We ran LDA on r2SCAN+rVV10 geometries on a free-standing (101) slab of tetragonal (P42/nmc) HfO2 with 6 cation layers (3.6 × 3.6 × 5.2 Å cell setting, bare surfaces, 2 Hf replaced by Y in the topmost cation layer and 1 O removed from the slab per 45 Å² cell) (remark: not checked against measurements; the doped film is only metastable) and found that its dopant formation energy with bixbyite Y2O3 as source and monoclinic HfO2 as sink is -0.840 eV per Y and its vacuum-level step change ΔΔE_vac (doped minus undoped, dopant side minus opposite side) is -0.16 eV.